Relaxed structures from a DFT study of these cases, among others:
- the reaction O(surface) + 2 HF(g) → 2 F(surface) + H2O(g) on fluorinated MgO(111), with 13.1 bridging F per nm², after replacing 1.1 O per nm² by 2 F each
- the reaction O(surface) + F2(g) → 2 F(surface) + 1/2 O2(g) on fluorinated MgO(111), with 13.1 bridging F per nm², after replacing 1.1 O per nm² by 2 F each
- the removal of one surface atom as MgF2(g) on fluorinated MgO(111), with 13.1 bridging F per nm², after replacing 1.1 O per nm² by 2 F each
- the reaction O(surface) + 2 HF(g) → 2 F(surface) + H2O(g) on fluorinated MgO(111), with 13.1 bridging F per nm², after replacing 2.2 O per nm² by 2 F each
- the reaction O(surface) + F2(g) → 2 F(surface) + 1/2 O2(g) on fluorinated MgO(111), with 13.1 bridging F per nm², after replacing 2.2 O per nm² by 2 F each
- the removal of one surface atom as MgF2(g) on fluorinated MgO(111), with 13.1 bridging F per nm², after replacing 2.2 O per nm² by 2 F each
- the reaction O(surface) + 2 HF(g) → 2 F(surface) + H2O(g) on fluorinated MgO(111), with 13.1 bridging F per nm², after replacing 3.3 O per nm² by 2 F each
- the reaction O(surface) + F2(g) → 2 F(surface) + 1/2 O2(g) on fluorinated MgO(111), with 13.1 bridging F per nm², after replacing 3.3 O per nm² by 2 F each

They can include metastable forms and reference structures, such as a clean host or a free molecule. Learned potentials proposed many of the starting structures, and made any amorphous part.

The surface at one coverage (F26Mg36O23), relaxed in r2SCAN+rVV10 with the first 24 atoms held:
85
Lattice="10.2758 0 0 -5.1379 8.8991 0 0 0 26" pbc="T T F"
F 3.424 0.003 2
F 8.561 0.003 2
F 0.855 1.486 2
F 5.992 1.486 2
F -1.715 2.969 2
F 3.424 2.969 2
F 0.854 4.452 2
F 5.992 4.452 2
F -1.714 5.936 2
F 3.424 5.936 2
F -4.283 7.419 2
F 0.855 7.419 2
Mg -0.002 0.003 2.961
Mg 5.136 0.003 2.961
Mg 2.567 1.486 2.961
Mg 7.705 1.486 2.961
Mg -0.002 2.969 2.961
Mg 5.136 2.969 2.961
Mg -2.571 4.452 2.961
Mg 2.567 4.452 2.961
Mg -0.002 5.936 2.961
Mg 5.136 5.935 2.961
Mg -2.571 7.419 2.961
Mg 2.567 7.419 2.961
O 1.728 0.007 4.158
O 6.845 0.004 4.164
O -0.857 1.49 4.164
O 4.285 1.494 4.179
O 1.719 2.98 4.179
O 6.854 2.96 4.175
O -0.867 4.452 4.179
O 4.289 4.466 4.198
O 1.699 5.924 4.158
O 6.833 5.934 4.198
O -0.871 7.417 4.179
O 4.292 7.398 4.195
Mg 6.031 4.386 5.347
Mg 3.421 0.013 5.393
Mg 0.863 1.508 5.377
Mg 6.001 1.46 5.394
Mg -1.696 2.949 5.394
Mg 3.433 2.974 5.398
Mg 0.847 4.46 5.393
Mg -1.723 5.93 5.398
Mg 3.354 5.974 5.382
Mg 0.832 7.423 5.377
Mg -4.282 7.498 5.382
Mg 3.449 8.858 5.447
O 0.055 0.072 6.523
F 5.187 5.849 6.542
O 2.479 7.404 6.523
O 5.115 0 6.599
O 2.581 1.499 6.599
O 7.714 1.471 6.607
O 0.012 2.986 6.599
O 5.144 2.989 6.614
O 2.614 4.475 6.615
O 7.684 4.456 6.614
O -0.019 5.93 6.599
O -2.614 7.39 6.615
Mg 9.43 1.412 7.791
Mg 4.276 1.454 7.827
Mg 1.703 2.949 7.828
Mg 6.859 2.953 7.827
Mg -0.828 4.44 7.827
Mg 1.769 5.979 7.789
Mg -0.837 7.416 7.828
Mg -3.493 8.874 7.789
Mg 1.769 8.855 7.791
Mg 4.241 4.412 7.876
Mg -3.373 5.949 7.876
F 0.842 1.459 8.786
F 6.005 1.456 8.755
F -1.694 2.943 8.755
F 3.415 2.934 8.8
F 0.902 4.475 8.757
F 5.97 4.493 8.752
F -1.679 5.925 8.8
F 3.472 5.933 8.836
F 0.884 7.416 8.786
F 5.971 7.376 8.836
F -1.758 8.872 8.757
F 8.563 0 8.883
Mg 4.278 7.423 9.818
F 4.315 7.355 11.566

The surface at one coverage (F28Mg36O22), relaxed in r2SCAN+rVV10 with the first 24 atoms held:
86
Lattice="10.2758 0 0 -5.1379 8.8991 0 0 0 26" pbc="T T F"
F 3.424 0.003 2
F 8.561 0.003 2
F 0.855 1.486 2
F 5.992 1.486 2
F -1.715 2.969 2
F 3.424 2.969 2
F 0.854 4.452 2
F 5.992 4.452 2
F -1.714 5.936 2
F 3.424 5.936 2
F -4.283 7.419 2
F 0.855 7.419 2
Mg -0.002 0.003 2.961
Mg 5.136 0.003 2.961
Mg 2.567 1.486 2.961
Mg 7.705 1.486 2.961
Mg -0.002 2.969 2.961
Mg 5.136 2.969 2.961
Mg -2.571 4.452 2.961
Mg 2.567 4.452 2.961
Mg -0.002 5.936 2.961
Mg 5.136 5.935 2.961
Mg -2.571 7.419 2.961
Mg 2.567 7.419 2.961
O 9.406 1.49 4.147
O -0.87 4.449 4.147
O 1.726 0.026 4.198
O 6.836 0.003 4.173
O 4.282 1.478 4.188
O 1.736 2.969 4.216
O 6.825 2.969 4.182
O 4.282 4.46 4.188
O 1.726 5.912 4.198
O 6.836 5.935 4.173
O -0.846 7.415 4.159
O 4.292 7.423 4.159
Mg 3.47 2.969 5.312
Mg 8.554 0.027 5.362
Mg 0.816 1.496 5.437
Mg 5.993 1.465 5.388
Mg 8.537 2.969 5.364
Mg 0.816 4.443 5.437
Mg 5.993 4.473 5.389
Mg -1.722 5.911 5.363
Mg 3.428 6.032 5.381
Mg 0.886 7.354 5.445
Mg -4.252 7.483 5.445
Mg -1.71 8.806 5.381
F 2.696 1.496 6.484
O -0.074 2.969 6.508
F 2.696 4.443 6.484
O 10.217 0.033 6.554
O 7.664 1.5 6.604
O 5.068 2.969 6.634
O 7.664 4.438 6.604
O -0.059 5.905 6.554
O 5.112 5.946 6.643
O -2.533 7.346 6.556
O 2.605 7.492 6.556
O -0.026 8.892 6.643
Mg -0.792 1.515 7.724
Mg -0.792 4.423 7.724
Mg -0.859 7.359 7.729
Mg 4.279 7.478 7.729
Mg 4.269 1.478 7.821
Mg 6.865 2.969 7.816
Mg 4.269 4.46 7.821
Mg -3.403 5.977 7.782
Mg 1.735 8.861 7.781
F 8.59 0.01 8.811
F 5.982 1.47 8.789
F -1.685 2.969 8.773
F 3.372 2.969 8.842
F 5.982 4.468 8.789
F -1.685 5.928 8.811
F 0.774 1.592 8.92
F 0.774 4.346 8.92
F 3.459 5.95 8.852
F -1.679 8.887 8.852
F 0.833 7.432 8.98
F 5.971 7.405 8.981
Mg 1.718 0.071 9.576
Mg 1.718 5.867 9.576
Mg 1.787 2.969 9.991
F 2.084 1.324 10.955
F 2.084 4.615 10.955

The surface at one coverage (F30Mg36O21), relaxed in r2SCAN+rVV10 with the first 24 atoms held:
87
Lattice="10.2758 0 0 -5.1379 8.8991 0 0 0 26" pbc="T T F"
F 3.424 0.003 2
F 8.561 0.003 2
F 0.855 1.486 2
F 5.992 1.486 2
F -1.715 2.969 2
F 3.424 2.969 2
F 0.854 4.452 2
F 5.992 4.452 2
F -1.714 5.936 2
F 3.424 5.936 2
F -4.283 7.419 2
F 0.855 7.419 2
Mg -0.002 0.003 2.961
Mg 5.136 0.003 2.961
Mg 2.567 1.486 2.961
Mg 7.705 1.486 2.961
Mg -0.002 2.969 2.961
Mg 5.136 2.969 2.961
Mg -2.571 4.452 2.961
Mg 2.567 4.452 2.961
Mg -0.002 5.936 2.961
Mg 5.136 5.935 2.961
Mg -2.571 7.419 2.961
Mg 2.567 7.419 2.961
O 1.724 0.025 4.18
O 4.274 1.496 4.211
O 9.399 1.481 4.159
O 1.723 2.969 4.211
O 6.823 2.969 4.18
O 4.274 4.442 4.211
O -0.877 4.457 4.159
O -3.413 5.95 4.159
O 1.724 5.913 4.18
O -0.852 7.4 4.159
O 4.285 7.438 4.159
O 1.725 8.888 4.159
Mg 8.561 0.003 5.393
Mg 5.994 1.398 5.387
Mg 0.778 1.529 5.387
Mg 3.424 2.969 5.433
Mg 8.495 2.969 5.386
Mg 0.778 4.409 5.387
Mg 5.994 4.54 5.387
Mg -1.714 5.935 5.393
Mg 3.499 5.98 5.387
Mg 0.888 7.361 5.386
Mg -4.25 7.477 5.386
Mg -1.639 8.857 5.387
F 2.538 1.435 6.46
O -0.122 2.969 6.508
F 5.195 2.969 6.46
F 2.538 4.503 6.46
O 5.197 6.04 6.508
O 0.059 8.797 6.508
O 0.034 0.057 6.611
O 7.641 1.49 6.611
O 7.641 4.448 6.611
O 0.034 5.882 6.611
O 2.596 7.361 6.611
O -2.542 7.476 6.611
Mg -0.841 1.529 7.779
Mg -0.841 4.41 7.779
Mg 6.804 5.942 7.779
Mg 4.309 7.383 7.779
Mg -0.829 7.454 7.779
Mg 1.666 8.895 7.779
Mg 1.752 0.074 7.888
Mg 6.767 2.969 7.888
Mg 1.752 5.864 7.888
F 8.562 0.003 8.724
F -1.714 5.936 8.724
F 3.488 0.012 8.838
F 5.953 1.435 8.838
F 0.832 1.546 8.838
F 3.424 2.969 8.762
F 8.53 2.969 8.791
F 0.831 4.392 8.838
F 5.953 4.503 8.838
F 3.488 5.926 8.838
F -4.267 7.447 8.791
F 0.871 7.391 8.791
Mg 4.261 1.52 9.877
Mg 1.75 2.969 9.877
Mg 4.261 4.419 9.877
F 2.61 1.559 10.816
F 5.052 2.969 10.816
F 2.61 4.379 10.816

The surface at one coverage (F32Mg36O20), relaxed in r2SCAN+rVV10 with the first 24 atoms held:
88
Lattice="10.2758 0 0 -5.1379 8.8991 0 0 0 26" pbc="T T F"
F 3.424 0.003 2
F 8.561 0.003 2
F 0.855 1.486 2
F 5.992 1.486 2
F -1.715 2.969 2
F 3.424 2.969 2
F 0.854 4.452 2
F 5.992 4.452 2
F -1.714 5.936 2
F 3.424 5.936 2
F -4.283 7.419 2
F 0.855 7.419 2
Mg -0.002 0.003 2.961
Mg 5.136 0.003 2.961
Mg 2.567 1.486 2.961
Mg 7.705 1.486 2.961
Mg -0.002 2.969 2.961
Mg 5.136 2.969 2.961
Mg -2.571 4.452 2.961
Mg 2.567 4.452 2.961
Mg -0.002 5.936 2.961
Mg 5.136 5.935 2.961
Mg -2.571 7.419 2.961
Mg 2.567 7.419 2.961
O 4.279 4.441 4.147
O 1.702 5.929 4.147
O 4.28 7.419 4.143
O 6.835 0.029 4.21
O 4.279 1.486 4.159
O 9.414 1.472 4.183
O 1.699 2.949 4.184
O 6.88 2.984 4.204
O -0.858 4.452 4.159
O -3.398 5.937 4.21
O -0.861 7.453 4.204
O -3.438 8.892 4.183
Mg 3.394 0.066 5.327
Mg -1.645 2.975 5.327
Mg 0.842 1.464 5.423
Mg 6.005 1.573 5.381
Mg 3.41 2.974 5.399
Mg 0.866 4.443 5.399
Mg 3.397 5.889 5.381
Mg -1.645 5.99 5.381
Mg 5.918 7.36 5.393
Mg 3.41 8.808 5.393
Mg 5.958 4.46 5.455
Mg 0.878 7.393 5.455
F 5.102 0.12 6.45
F 7.807 1.498 6.452
O 5.093 2.943 6.532
F -2.452 4.481 6.45
O -0.003 5.885 6.532
O 5.07 5.916 6.522
O 2.583 7.352 6.522
F -2.611 7.512 6.452
O 2.574 1.427 6.619
O -0.057 2.946 6.619
O 2.545 4.414 6.593
O 5.124 8.88 6.637
Mg 4.395 1.526 7.827
Mg 1.724 2.991 7.835
Mg 4.393 4.457 7.784
Mg -0.881 4.572 7.827
Mg 1.658 6.035 7.784
Mg 4.251 7.368 7.759
Mg 9.367 1.486 7.879
Mg -3.402 8.858 7.879
F 8.511 3.041 8.748
F -1.627 8.894 8.748
F 0.849 1.477 8.786
F 3.464 2.973 8.774
F 0.838 4.489 8.774
F 3.415 5.921 8.775
F 5.976 7.378 8.848
F 3.396 8.867 8.848
F 5.971 1.535 8.973
F 5.947 4.472 8.99
F -1.661 5.942 8.972
F 0.893 7.391 8.988
Mg 6.88 0.049 9.962
Mg 6.98 3.009 9.978
Mg -3.402 5.985 9.962
Mg -0.889 7.552 9.978
F 7.594 1.502 10.919
F -2.501 7.331 10.918
F 7.215 4.503 11.089
F 0.286 8.505 11.089

The surface at one coverage (F36Mg36O18), relaxed in r2SCAN+rVV10 with the first 24 atoms held:
90
Lattice="10.2758 0 0 -5.1379 8.8991 0 0 0 26" pbc="T T F"
F 3.424 0.003 2
F 8.561 0.003 2
F 0.855 1.486 2
F 5.992 1.486 2
F -1.715 2.969 2
F 3.424 2.969 2
F 0.854 4.452 2
F 5.992 4.452 2
F -1.714 5.936 2
F 3.424 5.936 2
F -4.283 7.419 2
F 0.855 7.419 2
Mg -0.002 0.003 2.961
Mg 5.136 0.003 2.961
Mg 2.567 1.486 2.961
Mg 7.705 1.486 2.961
Mg -0.002 2.969 2.961
Mg 5.136 2.969 2.961
Mg -2.571 4.452 2.961
Mg 2.567 4.452 2.961
Mg -0.002 5.936 2.961
Mg 5.136 5.935 2.961
Mg -2.571 7.419 2.961
Mg 2.567 7.419 2.961
O 6.85 0 4.148
O -0.857 1.483 4.148
O 1.713 2.966 4.148
O 4.282 4.45 4.148
O -3.425 5.933 4.148
O -0.856 7.416 4.148
O 1.709 0.006 4.208
O 4.278 1.489 4.208
O 6.847 2.972 4.208
O -0.86 4.455 4.208
O 1.709 5.938 4.208
O 4.278 7.422 4.208
Mg 8.547 0.027 5.323
Mg 0.84 1.511 5.323
Mg 3.409 2.994 5.323
Mg 5.978 4.477 5.323
Mg -1.728 5.96 5.324
Mg 0.84 7.443 5.323
Mg 6.007 1.461 5.465
Mg -1.7 2.945 5.466
Mg 0.869 4.428 5.465
Mg 3.438 5.911 5.465
Mg -4.269 7.394 5.465
Mg -1.7 8.877 5.466
F -0.037 0.064 6.426
F 2.532 1.548 6.426
F 5.101 3.031 6.426
F -2.606 4.514 6.426
F -0.037 5.997 6.426
F 2.532 7.48 6.426
O 7.755 1.399 6.554
O 0.049 2.882 6.553
O 2.617 4.365 6.553
O 5.187 5.849 6.553
O -2.52 7.332 6.554
O 0.049 8.815 6.554
Mg 6.783 0.116 7.833
Mg -0.923 1.598 7.832
Mg 1.646 3.082 7.832
Mg 4.215 4.565 7.832
Mg -3.492 6.049 7.833
Mg -0.923 7.532 7.834
F 8.559 0.005 8.747
F 0.853 1.489 8.745
F 3.422 2.972 8.745
F 5.992 4.455 8.747
F -1.716 5.937 8.747
F 0.854 7.421 8.747
F 6.02 1.437 9.074
F -1.687 2.921 9.07
F 0.883 4.402 9.074
F 3.452 5.887 9.07
F -4.255 7.37 9.073
F -1.686 8.853 9.075
Mg 1.621 0.159 9.964
Mg 4.19 1.642 9.964
Mg 6.76 3.123 9.964
Mg -0.946 4.605 9.964
Mg 1.623 6.088 9.964
Mg 4.191 7.572 9.964
F 2.659 1.327 10.999
F 5.23 2.807 11
F -2.471 4.28 11.004
F 0.093 5.771 11
F 2.667 7.247 11.004
F -5.045 8.738 11.001
